DFT results

We ran rev-vdW-DF2//r²SCAN+rVV10 on F adsorbed on clean AlN(10-10), coverage 4.3 nm⁻² (in-plane supercell area: 0.93 nm2) (remark: a rebuilt layer, which a real surface needn't reach) and found that its E_vac(modified) − E_vac(unmodified), each relative to the potential deep in the slab is 1.66 eV.
When initially bare α-quartz SiO2(0001), closed by siloxane bridges, after adsorbing 7.0 HF per nm² (1.44 nm² cell) is calculated with rev-vdW-DF2//r²SCAN+rVV10 (remark: a rebuilt layer, which a real surface needn't reach), the E_vac(modified) − E_vac(unmodified), each relative to the potential deep in the slab is -0.37 eV.
When initially bare Si(100), with buckled dimers (p(2×2)), after adsorbing 8.5 Cl per nm² (1.18 nm² cell) is calculated with RPBE//r²SCAN+rVV10 (remark: a rebuilt layer, which a real surface needn't reach; r2SCAN+rVV10 missed its lab check on level shifts), the E_vac(modified) − E_vac(unmodified), each relative to the potential deep in the slab is 0.64 eV.
When initially bare Si0.5Ge0.5(100), with buckled dimers (p(2×2)), after adsorbing 1.6 F per nm² (in-plane supercell area: 1.23 nm2) is calculated with RPBE//r²SCAN+rVV10 (remark: one random arrangement of the alloy; r2SCAN+rVV10 missed its lab check on level shifts), the E_vac(modified) − E_vac(unmodified), each relative to the potential deep in the slab is 0.34 eV.
When a wurtzite ZnO(0001) surface, pre-fluorinated with 5.6 bridging F per nm², onto which 0.9 HF per nm² have been adsorbed (in-plane supercell area: 1.08 nm2) is calculated with rev-vdW-DF2//r²SCAN+rVV10 (remark: a rebuilt layer, which a real surface needn't reach; the polar slab has an unscreened field), the E_vac(modified) − E_vac(unmodified), each relative to the potential deep in the slab is -0.25 eV.
When a rearranged form of bare β-Si3N4(0001), after replacing 2.7 N per nm² by 3 F each (1.50 nm² cell) is calculated with r²SCAN+rVV10 (remark: a rebuilt layer, which a real surface needn't reach; this coverage is unstable against its neighbours, or a lower structure was missed), the E_vac(modified) − E_vac(unmodified), each relative to the potential deep in the slab is 0.84 eV.
When initially bare bixbyite Y2O3(111), after adsorbing 9.3 HF per nm² (1.94 nm² cell) is calculated with rev-vdW-DF2//r²SCAN+rVV10 (remark: a rebuilt layer, which a real surface needn't reach), the E_vac(modified) − E_vac(unmodified), each relative to the potential deep in the slab is -0.33 eV.
When (0001)-oriented GaN with NH₂ (θ = 0.75) and NH₃ (θ = 0.25) on separate top Ga atoms, after F-for-NH₂ substitution at an areal density of 5.7 × 10¹⁴ cm⁻² (in-plane supercell area: 1.05 nm2) is calculated with r²SCAN+rVV10 (remark: the polar slab has an unscreened field), the E_vac(modified) − E_vac(unmodified), each relative to the potential deep in the slab is 1.03 eV.
When hydroxylated anatase TiO₂(001), with 4.7 terminal OH per nm², after replacing 3.1 OH per nm² by F (in-plane supercell area: 1.28 nm2) is calculated with rev-vdW-DF2//r²SCAN+rVV10 (remark: a rebuilt layer, which a real surface needn't reach), the E_vac(modified) − E_vac(unmodified), each relative to the potential deep in the slab is 0.65 eV.
When hydroxylated m-HfO₂(001) (7.6 bridging OH nm⁻²) after exchange of 5.7 OH nm⁻² for Br (in-plane supercell area: 1.05 nm2) is calculated with r²SCAN+rVV10, the E_vac(modified) − E_vac(unmodified), each relative to the potential deep in the slab is 1.48 eV.
When initially clean monoclinic ZrO₂(-111) with 1.5 O atoms per nm² replaced by S (in-plane supercell area: 1.33 nm2) is calculated with rev-vdW-DF2//r²SCAN+rVV10, the E_vac(modified) − E_vac(unmodified), each relative to the potential deep in the slab is 0.46 eV.
When an InP(110) slab with 0.7 HCl per nm² adsorbed on its originally bare surface (in-plane supercell area: 1.47 nm2) is calculated with rev-vdW-DF2//r²SCAN+rVV10 (remark: r2SCAN+rVV10 missed its lab check on level shifts), the E_vac(modified) − E_vac(unmodified), each relative to the potential deep in the slab is 0.29 eV.